DFT results

[PBEsol] CoPd₃ in R3̄m, rhombohedral, at 10 GPa: total magnetic moment per atom = 0.7 μB per atom [observed: CoPd3 (phase not stated) at ambient pressure: saturation moment per atom = 0.84 μB]
[HSE06] MnCoNi14 in Amm2, -2.4% uniaxial strain along [010]: total magnetic moment per atom = 1.1 μB per atom
[optB88-vdW] CuCo2Sn2 in Pmma: total magnetic moment per atom = 0.1 μB per atom
[HISS] FePt6Pd in Pmm2, on the lattice of FeCo6Pd: total magnetic moment per atom = 0.8 μB per atom
[PBEsol] TaCr₄Al₃ in P4/mmm, tetragonal: total magnetic moment per atom = 1.1 μB per atom
[AM05] Hf4Mn in Ibam (remark: doubtful: the smearing may have much effect on the result): total magnetic moment per atom = 0.0 μB per atom
[rVV10] Ge₂Cu₃ZnO₆ in P4mm, tetragonal, on the lattice of Ge2Sn3ZnO6 (remark: doubtful): total magnetic moment per atom = 0.0 μB per atom
[SCAN0] NiCr₂SnO₆ in R3, rhombohedral: total magnetic moment per atom = 0.4 μB per atom
[PBEsol] MnFe₃Pd₃Ni in Pmm2, orthorhombic: total magnetic moment per atom = 1.7 μB per atom
[r2SCAN] RuCuCo in Pmm2: total magnetic moment per atom = 0.7 μB per atom
[N12] Nb₂WReS₈ in Pmm2, orthorhombic, on the lattice of Nb2WReSe8: total magnetic moment per atom = 0.0 μB per atom
[HSE06] Ce₂Ir₃PdSi₄ in P4̄m2, tetragonal, at 10 GPa: total magnetic moment per atom = 0.2 μB per atom